DFT results

Task: estimate the PET-OMAD-S (machine-learned potential) result for Si-site As (As<sub>Si</sub>) (site 2 of 3) in tetragonal Ge<sub>2</sub>Si<sub>3</sub> (I-4m2) (1 in 18).
Answer: energy of substitution 0.43 eV

Q: What does PBEsol give for Mg-site In (In<sub>Mg</sub>) in tetragonal Mg<sub>2</sub>TaPd<sub>9</sub> (P4/mmm) (1 in 8)?
A: The energy of substitution is -0.08 eV.

Task: estimate the HISS result for Sc2Ni12P7 (P-6).
Answer: DOS within ~0.4 eV of E<sub>F</sub> 0.338 states/eV per atom

Task: estimate the SOGGA11 result for a neutral Au vacancy (V<sub>Au</sub>) in orthorhombic Ti<sub>3</sub>AuC (Cmcm) (30-atom cell, from the pure elements) (remark: doubtful: it includes the strain energy of another functional's geometry).
Answer: ΔE<sub>f</sub> 2.25 eV

Q: What does r2SCAN give for a (11-20)-oriented surface of rhombohedral BaPt<sub>2</sub>In (R-3m) (4.6 Å film)?
A: The avg. NN distance r<sub>NN</sub> is 2.753 Å, the z<sub>max</sub> − z<sub>min</sub> of the slab's atomic positions is 2.698 Å and the minimum interatomic distance is 2.607 Å.

Task: estimate the r2SCAN+SOC result for a neutral Cu vacancy (V<sub>Cu</sub>) in rhombohedral Ir<sub>2</sub>CuAl<sub>4</sub> (R-3m) (49-atom cell, from the pure elements) (remark: doubtful: it includes the strain energy of another functional's geometry).
Answer: ΔE<sub>f</sub> 0.72 eV

Q: What does r2SCAN+rVV10 give for orthorhombic La<sub>2</sub>Au (Pnma)?
A: The DOS within ~0.4 eV of E<sub>F</sub> is 0.880 states/eV per atom.

Task: estimate the r2SCAN result for a (110)-oriented surface of tetragonal BaCuBi (I4<sub>1</sub>md) (6.6 Å film).
Answer: valence band maximum below the vacuum level 3.49 eV

Q: What does rSCAN give for neutral Li in an interstitial position (Li<sub>i</sub>) in B1 cadmium oxide (32-atom cell, O-rich) (remark: doubtful: it includes the strain energy of another functional's geometry)?
A: The ΔE<sub>f</sub> is -0.12 eV.

Q: What does PBEsol give for a (110)-oriented surface of chalcopyrite BeGeAs<sub>2</sub> (3.8 Å film)?
A: The E<sub>surf</sub> is 0.76 J/m².

Task: estimate the r2SCAN result for a neutral In vacancy (site 1 of 2) in In3Al2N5 (R-3m) (40-atom cell).
Answer: mean outward displacement of first-shell atoms from the defect site 0.100 Å and max. displacement of host atoms 0.121 Å

Q: What does r2SCAN+rVV10 give for a (10-11)-oriented surface of rhombohedral Ta<sub>6</sub>Mo (R-3) (8.2 Å film)?
A: The workfunction is 3.99 eV.

Q: What does SG4 give for orthorhombic Mg<sub>4</sub>Zr<sub>4</sub>ZnCd (Cmmm)?
A: The DOS within ~0.4 eV of E<sub>F</sub> is 0.809 states/eV per atom and the Mg<sub>2</sub>Zr<sub>2</sub>Zn–Mg<sub>2</sub>Zr<sub>2</sub>Cd mixing energy (I4/mmm endmembers as reference) is 13.95 meV atom⁻¹.

Task: estimate the PBEsol result for MgZr9In2 (P4/mmm).
Answer: DOS within ~0.4 eV of E<sub>F</sub> 0.942 states/eV per atom

Task: estimate the LDA result for orthorhombic TaPdTe<sub>5</sub> (Cmcm).
Answer: DOS within ~0.4 eV of E<sub>F</sub> 0.330 states/eV per atom

Q: What does PBEsol give for tetragonal Nb<sub>4</sub>ZnSi (P4/mcc)?
A: The elastic stiffness c33 is 314.5 GPa, the elastic stiffness c44 is 125.8 GPa, the Poisson's ratio from the Hill-averaged bulk and shear moduli is 0.266, the polycrystalline longitudinal sound velocity is 6.425 km/s, the transverse wave speed c<sub>T</sub> in a polycrystalline solid is 3.626 km/s and the elastic-constant Debye temperature T<sub>D</sub> is 475.1 K.